DFT results

With HSE06, we obtain for a Zr_{Tb} center in O₅S₂Tb₂Ti₂ (I4/mmm) (remark: 4f levels left out) a (+1/0) level relative to the valence band maximum of 1.89 eV and a (+1/0) level's depth below the conduction band minimum of 0.00 eV.
With r2SCAN, we obtain for the In₂Zr(116) surface (I4₁/amd) (top layer In2Zr, then In2Zr) a surface energy σ of 0.96 J m⁻².
With r2SCAN, we obtain for the MoO₆Ta₂(110) surface (C2/m) (top layer O, then O and Ta) a mean in-plane tensile surface stress of -0.4 N/m.
Calculations on the (0001) surface of delafossite AgRhO2 (R-3m) (ending in Ag over O and, on the other side, ending in O over Rh) with r2SCAN yield an average surface formation energy of 1.15 J m⁻² and a mean direction-averaged surface stress (tensile positive) of 1.8 N/m.